With DFT (PBEsol), we obtain for AgAu2Pb (Cmc21) (-2.25% biaxial strain in the (100) plane) a maximum first-shell bond length around silver of 3.504 Å and an out-of-plane strain normal to (100) of 5.682 %.

With DFT (PBEsol), we obtain for BaRh3Ge2 (P6/mmm) a theoretical band-gap energy of 0.0 eV.